## rutile TiO2 (P42/mnm), Pt on Ti's site, with the pure elements as reservoirs
r2SCAN with HSE06 band edges results
remark: not checked against measurements
defect formation energy with EF halfway between the VBM and CBM: 8.16 eV
defect charge state q (EF at midgap): 0.00 e

## zinc-blende ZnSe, phosphorus substituting for zinc (P_Zn), chemical potentials referenced to the elemental phases
rev-vdW-DF2 with HSE06 band edges results
remark: not checked against measurements
defect formation energy with EF halfway between the VBM and CBM: 3.06 eV
defect charge state q (EF at midgap): 1 e

## 4H-SiC (P63mc), Zn on Si's site, on the 2b site with 4 C neighbours at a mean 1.89 Å, with the pure elements as reservoirs
rev-vdW-DF2 with HSE06 band edges results
remark: not checked against measurements
defect formation energy with EF halfway between the VBM and CBM: 3.79 eV
defect charge state q (EF at midgap): -2 e

## bromellite (BeO), hydrogen at an interstitial site (H_i), chemical potentials referenced to the elemental phases
rev-vdW-DF2 with HSE06 band edges results
remark: not checked against measurements
defect formation energy with EF halfway between the VBM and CBM: 2.91 eV
defect charge state q (EF at midgap): 1 e

## CaF2 (Fm-3m, #225), hafnium substituting for calcium (Hf_Ca), chemical potentials referenced to the elemental phases
rev-vdW-DF2 with HSE06 band edges results
remark: not checked against measurements
defect formation energy with EF halfway between the VBM and CBM: 0.17 eV
defect charge state q (EF at midgap): 2 e

## zinc-blende GaP (F-43m), B on Ga's site, with the pure elements as reservoirs
r2SCAN with HSE06 band edges results
remark: not checked against measurements
defect formation energy with EF halfway between the VBM and CBM: 1.35 eV
defect charge state q (EF at midgap): 0.00 e

## 2H-MoSe2 (P6_3/mmc, #194), tantalum substituting for molybdenum (Ta_Mo), chemical potentials referenced to the elemental phases
HSE06 results
remark: a hybrid suits this metal reservoir poorly; not checked against measurements
defect formation energy with EF halfway between the VBM and CBM: -1.08 eV
defect charge state q (EF at midgap): -1 e
ΔEf(q = 0) with the Fermi energy at the VBM: -0.55 eV
ΔEf(q = -1) with the Fermi energy at the VBM: -0.37 eV

## zinc-blende CdS, cobalt at an interstitial site (Co_i), chemical potentials referenced to the elemental phases
r2SCAN with HSE06 band edges results
remark: a lower state may be missing; not checked against measurements
defect formation energy with EF halfway between the VBM and CBM: 0.93 eV
defect charge state q (EF at midgap): 2 e

## HfO2 (Pca21), interstitial Pd, with the pure elements as reservoirs
rev-vdW-DF2 with HSE06 band edges results
remark: a lower state may be missing; not checked against measurements
defect formation energy with EF halfway between the VBM and CBM: 5.45 eV
defect charge state q (EF at midgap): 0.00 e

## trigonal LiNbO3, silicon at an interstitial site (Si_i), chemical potentials referenced to the elemental phases
r2SCAN with HSE06 band edges results
remark: a lower state may be missing; the guest may have taken a host atom's site; not checked against measurements
defect formation energy with EF halfway between the VBM and CBM: -5.04 eV
defect charge state q (EF at midgap): 4 e

## rhombohedral BaTiO3 (R3m), Ge on Ti's site, with the pure elements as reservoirs
HSE06 results
remark: a hybrid suits this metal reservoir poorly; not checked against measurements
defect formation energy with EF halfway between the VBM and CBM: 5.40 eV
defect charge state q (EF at midgap): 0.00 e
ΔEf(q = 0) with the Fermi energy at the VBM: 5.40 eV

## cristobalite-like GeSe2 (I-42d, #122), nitrogen substituting for selenium (N_Se), chemical potentials referenced to the elemental phases
r2SCAN+rVV10 with HSE06 band edges results
remark: not checked against measurements
defect formation energy with EF halfway between the VBM and CBM: 1.83 eV
defect charge state q (EF at midgap): -1 e